crystal, space group, method, result
9R perovskite barium metasilicate, -, DFT-r2SCAN, "valence-band hole effective mass within the ab plane 2.1 m_0; c-axis hole mass mh,c 2.5 m_0"
Cs₂LiGeBr₅, Cmc2₁, r2SCAN+rVV10, "hole effective mass along the a axis 1.2 m_0; c-axis hole mass mh,c 2.5 m_0; mh* (∥ b) 9.1 m_0"
Ag₄NiTeO₆, P1̄, r2SCAN+U, hole eff. mass (10° from [101̄]) 2.2 m_0; hole effective mass at 27 degrees from the crystallographic a direction 2.8 m_0; effective hole mass at 17 degrees from the direction perpendicular to the a–c plane 4.6 m_0
C18H24CuN2O16S2, P-1, r2SCAN+rVV10, mh* (2° from a*) 11 m_0
Ba2Cu2ZrSe5, C2/m, r2SCAN+rVV10, mh* (∥ b) 0.38 m_0; hole mass 9° off the c-axis 0.96 m_0; mh* (9° from a*) 1.1 m_0
ordered CaSn₀.₅Ge₀.₅Se₂, P2/m, r2SCAN+rVV10, hole eff. mass (14° from [101]) 0.33 m_0; mh* (∥ b) 0.39 m_0; hole eff. mass (15° from [101̄]) 0.46 m_0
Rb₂Sn(PO₄)₂, P3̄, DFT-r2SCAN, valence-band hole effective mass within the ab plane 10 m_0
thallium silver technetium chloride (TlAgTcCl₆), P3̄1c, r2SCAN+rVV10, "valence-band hole effective mass within the ab plane 4.5 m_0; c-axis hole mass mh,c 4.2 m_0"